* cubic NaCaCrH<sub>6</sub> (F-43m, No. 216), substitutional Ni on the Cr site, 1 in every 4 substituted: DFT-PBEsol (remark: doubtful: the moment doesn't fit the electron count, so bands are partly filled on this k-mesh) M<sub>tot</sub> per cell 8.148 Bohr magnetons, max. atomic spin moment m<sub>s</sub> 1.929 Bohr magnetons
* tetragonal La<sub>2</sub>Zn<sub>2</sub>AsSbO<sub>2</sub> (P4mm, No. 99), substitutional In on the Zn site, 1 in every 8 substituted: DFT-PBEsol (remark: doubtful) energy of substitution 1.02 eV
* rhombohedral CoNi<sub>2</sub>Al<sub>4</sub> (R-3m, No. 166), substitutional Au on the Ni site, 1 in every 8 substituted: rMS-RPBEl mean density of states in a window of roughly ±0.4 eV centred on E<sub>F</sub> 0.283 states/eV per atom
* rhombohedral KNaPb<sub>2</sub>Br<sub>6</sub> (R3, No. 146), substitutional Sb on the Pb site (site 1 of 2), 1 in every 6 substituted: DFT-r2SCAN unit-cell parameter a 7.721 Å, unit cell dimension c 20.94 Å, doped-site bond distance d<sub>avg</sub>, averaged over the 6 nearest neighbours 2.980 Å, change in average atomic volume -0.155 %